Relaxed structures from a DFT study of the gas-phase ligand exchange Zr(CH3)3Cl + Al(CH3)3 → Zr(CH3)4 + Al(CH3)2Cl

They can include metastable forms and fragments. Learned potentials proposed many of the starting structures.

A free molecule (4 C, 12 H and 1 Zr atoms, singlet), relaxed in ωB97X-D3(BJ):
17
pbc="F F F"
Zr 0 -0.007 -0.001
C -0.132 2.198 0.176
H -0.785 2.498 1.016
H 0.863 2.649 0.35
H -0.545 2.651 -0.744
C -0.75 -0.935 1.866
H -0.042 -1.688 2.259
H -1.72 -1.442 1.707
H -0.898 -0.175 2.655
C 2.112 -0.591 -0.325
H 2.538 -1.093 0.563
H 2.74 0.295 -0.539
H 2.215 -1.284 -1.181
C -1.23 -0.679 -1.716
H -1.851 0.148 -2.107
H -1.913 -1.5 -1.429
H -0.602 -1.045 -2.55
